InB5AsSb5 (Cm) by PBE -> formation enthalpy 0.4 eV/atom
GeSi2C3 (I-4m2) by PBE0@PBE -> calculated direct band gap 3.707 eV
Cd₆S₃Te₂Se (P31m, No. 157) by PBEsol (remark: doubtful: it includes the strain energy of another functional's geometry) -> formation enthalpy -0.5 eV/atom
Ni₂Pt₂Co₂RuMn (P4/mmm, No. 123) by r²SCAN -> magnetization M 1.3 Bohr magnetons per atom
Ti₂ZrBa₃O₉ (P4/mmm, No. 123), biaxial ε∥ = -3.6%, (001) plane by PBEsol -> atomic volume 13 Å3/atom
1T-SnSe2 (P-3m1) by LDA -> calculated energy band gap 0.2 eV; vs measured: band gap 1.0 eV
SnSi4C2Ge3 (Cm), +2% uniaxial strain along [001], other dimensions held by PBE -> average nearest-neighbor distance 2.121 angstrom, shortest Sn–neighbor distance in the first coordination shell 2.255 angstrom, d_max from Sn to its first coordination shell 2.255 angstrom
InGaBi₂O₆ (P-6m2, No. 187) by MACE-MPA-0 (machine-learned potential) -> formation enthalpy -1.6 eV/atom
Al₄Se₃S (P3m1, No. 156), in the unit cell of Ga₄Se₃S by LDA -> hole eff. mass (directional harmonic avg.) 0.352 m_0
In₂Ga₂Sr (Imm2, No. 44), in the unit cell of SrGa₂Al₂ by LDA -> D(E) averaged from about 0.2 eV below to about 0.2 eV above EF 0.206 states/eV per atom
Al4AsSb3 (Cmmm) by PBE -> formation enthalpy 0.2 eV/atom
TiZrO₄ (Pmc2₁, No. 26) by rigid-ion Morse (force field) -> atomic volume 12 Å3/atom
BiAsN₂F₂ (C2/c, No. 15), under +1.5% shear between [001] and [010] by PBE+D3(BJ) (remark: doubtful: the k-points may have missed a band edge, or a crossing of bands) -> hole eff. mass (directional harmonic avg.) 0.703 m_0
Sc3GaC (Pm-3m) by PBEsol -> atomic volume 17 Å3/atom
MnFeCoNi5 (Pmm2) by PBEsol -> atomic volume 11 Å3/atom
W₄S₇Se (Pm, No. 6), ε_[010] = -1%, uniaxial by GFN1-xTB (tight binding) -> calculated direct band gap 1.895 eV
Mn₂K₂RbF₇ (I4/mmm, No. 139), biaxial ε∥ = +0.5%, (001) plane by PBE (remark: not the ground state) -> cell length a 4.300 angstrom, lattice parameter c 21.82 angstrom, D_calc 3.346 g/cm³, average nearest-neighbor distance 2.281 angstrom, shortest K–neighbor distance in the first coordination shell 2.613 angstrom, d_max from K to its first coordination shell 3.048 angstrom
Hf₂NSe (Pmm2, No. 25) by vdW-DF2 -> D(E) averaged from about 0.2 eV below to about 0.2 eV above EF 0.474 states/eV per atom, ⟨vF⟩ 3.246 10⁵ m/s
AlAgSSe (Cc, No. 9) by LDA -> atomic volume 22 Å3/atom
Al₂GaIn₅N₈ (Cm, No. 8) by r²SCAN -> atomic volume 14 Å3/atom
ZrNbSrBaO₆ (Pmmm, No. 47) by SevenNet-0 (machine-learned potential) (remark: without LO-TO splitting) -> top zone-centre optical mode 645 cm⁻¹
AlInCu (F-43m, No. 216) by PBEsol -> D(E) averaged from about 0.2 eV below to about 0.2 eV above EF 0.300 states/eV per atom, ⟨vF⟩ 11.93 10⁵ m/s
Ti₂S₃Se, freestanding sheet, in the unit cell of Mo₂S₃Se by LDA (remark: doubtful) -> D(E) averaged from about 0.2 eV below to about 0.2 eV above EF 0.307 states/eV per atom
HfTiCN (R3m, No. 160) by PET-OMAD-S (machine-learned potential) -> atomic volume 11 Å3/atom